Simulation summary

[HISS] monoclinic HfO2 (P21/c), Ru on Hf's site, net spin 2 μB at charge 0 and 1 μB at charge -1 (remark: from an extrapolated curve; such barriers missed their lab check, and real ones can be far lower): classical capture barrier from the configuration-coordinate curves (electron capture at charge 0) = 1.80 eV